{"compound": "yttrium-doped, cation-deficient Zn0.67Mg0.33O, hexagonal BN-like polymorph with planarity enforced, 12.5% dopant and 6.25% compensating vacancies on cation sites", "system": "cell and ions relaxed to zero stress, single Zn23Mg16Y6O48 SQS cell", "method": "DFT (PBEsol)", "remark": "not checked against measurements", "energy relative to the wurtzite phase [meV per formula unit]": 17.2}
{"compound": "alpha-tin(II) oxide", "system": "pair made of K at the Sn position and F at the O position, charge 0, atom: O with 3 Sn at 2.13 to 2.15 Å and 1 K at 2.59 Å, 2.6 Å from the defect", "method": "r2SCAN meta-GGA", "Bader charge of O (ground state) [e]": -1.31, "change in the Bader charge of O (from the perfect crystal) [e]": 0.01}
{"compound": "tantalum(III) nitride", "space_group": "P-62m, no. 189", "system": "vacancy-assisted Ge migration, replacing tantalum, with a tantalum-site vacancy as its partner", "method": "PBEsol on r2SCAN geometries", "remark": "not checked against measurements; may not be converged with the cell's size; a structure wasn't relaxed in its final electronic state", "solute-vacancy binding energy (positive if they attract) [eV]": -0.33}
{"compound": "a-SiC:H (42 at.% H, Si40C44H60)", "system": "reaction Si-Si + H2S → Si-SH + H-Si of one molecule with one Si-Si bond, single site chosen for a low-energy TS: bond length 2.4 Å, Si under attack bound to 3 C and 1 Si, departing Si bound to 3 C and 1 Si with angles of 96°, 101° and 118° to that bond", "method": "transition-state theory on r2SCAN+rVV10", "remark": "not checked against measurements; the glass is a bond-switching model; other bonds change too; may be several orders of magnitude too high; no tunnelling or back reaction", "log10 of the rate constant in s⁻¹ (once the molecule is beside the bond, 25 °C)": -6.5, "log10 of the rate per bond in s⁻¹ (in equilibrium with the gas at 1 bar, 25 °C)": -10.0}